{"compound": "reaction Rh(EtCp)(cod)* → Rh(cyclo[C(CHCH3)CHCHCHCH])(cod)* + H* on Rh(211)", "system": "cod: 1,5-cyclooctadiene", "method": "optB88-vdW//rev-vdW-DF2", "remark": "this method puts whole depositions too far uphill; an adsorbate's ring lies on the surface, and has nearly left its metal; a bond is so stretched that an adsorbate may be little more than its pieces", "ΔE_rxn (species adsorbed separately) [eV]": -1.07}
{"compound": "OH-terminated amorphous SiO2 (4.1 OH nm⁻²)", "system": "reaction O-H* + O-Mg(EtCp)* → (O)2Mg* + EtCpH (later ligand exchange; following O-H* + Mg(EtCp)2 → O-Mg(EtCp)* + EtCpH; the grafted Mg is bonded to one O and one OH of the surface), A_cell = 1.45 nm²", "method": "HSE06-D3(BJ)//r2SCAN+rVV10 with a ωB97M-V cluster correction", "remark": "not checked against measurements; one patch of a glass that a learned potential made", "ΔE_rxn (to separated products) [eV]": 2.14, "reaction energy to the adsorbed products, before desorption [eV]": 0.08, "ΔE_des (gaseous product) [eV]": 2.06}
{"compound": "the reaction Ni(NO)* → Ni* + NO* on Al-terminated Ni2Al3(10-11)", "method": "r2SCAN+rVV10//rev-vdW-DF2", "remark": "this method puts whole depositions too far uphill; a ligand is bound by another atom than usual", "ΔE_rxn (species adsorbed separately) [eV]": -1.08}
{"compound": "the reaction HCOOH* → COOH* + H* on Ru(0001) precovered with 2.9 tmm per nm²", "system": "1.02 nm² cell, tmm: trimethylenemethane", "method": "rev-vdW-DF2", "remark": "not checked against measurements", "ΔE_rxn (species adsorbed separately) [eV]": -0.47}